Computed values

## ZrNb$_{3}$N$_{4}$ (zirconium niobium nitride) [Pm-3m]
LDA (VWN) results
average DOS within approximately ±0.2 eV of the Fermi level: 0.483 states/eV per atom

## NbVSe$_{4}$ (niobium vanadium selenide) [Pm], at the lattice parameters of NbMoSe$_{4}$
DFT (LDA) results
average DOS within approximately ±0.2 eV of the Fermi level: 0.970 states/eV per atom
spin polarization near the Fermi level: -7.31 %
largest single-site spin moment (m$_{max}$): 0.367 Bohr magnetons

## Al-Ru compound AlRu$_{7}$ [P2/m]
DFT-r2SCAN results
average DOS within approximately ±0.2 eV of the Fermi level: 1.003 states/eV per atom

## Ti$_{4}$C$_{3}$ (titanium carbide) [R-3m]
DFT-r2SCAN results
average DOS within approximately ±0.2 eV of the Fermi level: 0.427 states/eV per atom
VRH shear modulus G: 85.92 GPa
Hill-averaged Young's modulus: 223.0 GPa
single-crystal elastic constant C11: 432.5 GPa
single-crystal elastic constant C12: 93.04 GPa
single-crystal elastic constant C13: 66.09 GPa